{"compound": "clean TiN(100) after replacing N with 2 O at 8.4 nm⁻²", "system": "recoil ejection of Ti from the surface, kick along the outward normal to the Ti atom, which has 4 Ti-O bonds to the surface and lies 0.61 Å below the highest atom, 0.71 nm² cell at 0 K", "method": "r²SCAN", "mean Ti–O anchoring bond length, pre-kick [angstrom]": 1.84, "net Bader charge of the kicked titanium atom prior to recoil [e]": 2.14, "pre-recoil average Bader net charge of the oxygen atoms bonded to it [e]": -1.16}